Within PET-OMat-S+D3(BJ) (machine-learned potential), triclinic Al7As3PSb3 (space group No. 1) is found to have a Debye temperature from elastic constants of 344.9 K. Within PBEsol, WNbO4 (space group Cmmm) is found to have a Debye temperature from elastic constants of 574.4 K. monoclinic ordered In0.1Ga0.1Al0.8As (space group No. 8) was studied in PET-OMat-S (machine-learned potential), where its Debye temperature from elastic constants equals 353.7 K. Within GFN1-xTB (tight binding), monoclinic Ge13C3 (space group No. 8) (remark: doubtful: it relaxed to a cell whose proportions differ from the given one's by over 8%) is found to have a Debye temperature from elastic constants of 313.6 K. BAlP2 (space group P3m1) was studied in PBE, where its Debye temperature from elastic constants equals 687.3 K. Within PET-MAD-S 1.6 (machine-learned potential), orthorhombic ordered Ga0.5Al0.5As (space group No. 31) is found to have a Debye temperature from elastic constants of 348.0 K. Within PBEsol, rhombohedral Zr3Ge3N8 (space group No. 166) is found to have a Debye temperature from elastic constants of 519.3 K. Within PBE, cubic Zr5SiN8 (space group No. 216) is found to have a Debye temperature from elastic constants of 540.7 K.